Simulation summary

formula & symmetry & method & DOS at the Fermi level [states/eV per atom] \\
\hline
A15 V3Ga & Pm-3n & DFT (PBEsol) & 2.093 \\